First-principles data

## MnRe3Ga4Si4 in I4mm
HSE06 results
remark: doubtful: it includes the strain energy of another functional's geometry
excess enthalpy over a mechanical mixture of P4/nmm ReGaSi and P4/nmm MnGaSi: 6.538 meV atom⁻¹

## Mn$_{3}$ReGa$_{4}$Si$_{4}$ in I4mm
SOGGA11 results
excess enthalpy over a mechanical mixture of P4/nmm ReGaSi and P4/nmm MnGaSi: 10.25 meV atom⁻¹